At the r²SCAN level, the (100) surface of orthorhombic Ca2Si (Pnma) shows a surface energy of 0.8 J/m².
At the r²SCAN level, Ba2GaIr (P-3m1) shows a net magnetic moment of 0.0 μB per atom.
At the GGA-PBE level, Cl–Si–CH2–Si–Cl dimers at +1.2% strain shows a strain and crowding energy of 0.99 eV per dimer and an ionisation energy of 5.38 eV.
According to DD-r2SCANH, Li2PO2N (Cmc21) has a calculated band gap of 9.5 eV.
At the GGA-PBEsol level, Sm2O3 (Cmc21) shows an energy to lift an f electron into the empty bands, in the Hubbard-I limit of 6.5 eV.
At the r2SCAN+rVV10 level, Br2La2P (P-3m1) shows a volume of 31 Å³ per atom.
According to r²SCAN, a (1 1 1) slab of IrZn (Pm-3m) has a work function of 4.9 eV.
According to r2SCAN+rVV10, Ga2LiNi (Fm-3m) has a density of 6.92 g/cm³, an energy above competing phases of 6 meV/atom, a cohesive energy of 3.54 eV/atom and a states at Fermi level of 0.23 per eV per atom.